First-principles data

Compound; Symmetry; Case; Functional; Remark; Defect formation energy with E_F halfway between the VBM and CBM [eV]
tetradymite-type Sb2Te2Se; -; native Sb interstitial, under the most favorable growth conditions for the defect; r2SCAN+rVV10 with HSE06 band edges; further charges may be stable; 1.52
SrCa2Te3; Immm; Ca on Sr's site, in the growth that favours it most; r2SCAN+rVV10 with HSE06 band edges; -; -0.06